In0.9375Ga0.0625As0.9375Sb0.0625/In0.75Al0.25As on InAs(001) by HSE06 with spin–orbit coupling -> electron barrier from the first layer into the second layer 0.332 eV, hole barrier from the first layer into the second layer 0.140 eV, calculated energy gap of the first layer 0.202 eV, calculated energy gap of the second layer 0.674 eV
Ge/Si0.4375Ge0.5625 heterostructure (substrate: Si(001)) by HSE06 with spin–orbit coupling -> electron barrier from the first layer into the second layer -0.195 eV, hole barrier from the first layer into the second layer 0.473 eV, calculated energy gap of the first layer 0.455 eV, calculated energy gap of the second layer 0.733 eV
V5Se4 (space group C2/m) by r²SCAN -> maximum on-site magnetic moment 2.17 μB, magnetisation μ_0M 0.00 T, magnitude of the spin polarization at the Fermi level 0.00 %
TaO2(100) deposited on ZrSe2(0001) by r²SCAN+rVV10 -> closest atomic contact across the interface 2.86 Å, interface dipole (ID) -0.784 eV
monolayer antimonene on Ti3C2Cl2 by r²SCAN+rVV10 with HSE06 band edges (remark: this method failed a lab check: a barrier's change between two contacts, against spectra) -> electron Schottky barrier 1.16 eV, hole Schottky barrier 0.305 eV
dititanium carbide (Ti2C) (space group P4_2/mnm) by r²SCAN -> magnetization M 0.00 Bohr magnetons per atom
NaErS2(0001) deposited on MgGeN2(100) by r²SCAN+rVV10 -> W_sep 0.581 J m⁻², closest atomic contact across the interface 2.43 Å, interface dipole (ID) -1.48 eV
amorphous Hf0.5Ti0.5O1.71N0.19 on 4H-SiC by r²SCAN with hybrid band edges (remark: a learned potential made the glass; this method failed a lab check: barrier for electrons) -> ΔE_c (barrier for electrons) -0.273 eV